DFT results

CrIr2MoO10 (P1), double counting: fixed, bands: pbesol, kelvin: 600 by PBEsol+DMFT at 600 K with a fixed double counting → proportion of states on the magnetic ions at the poorer edge of the DMFT band gap, defined as 0 if the gap is absent or set by a broad band 0.00 %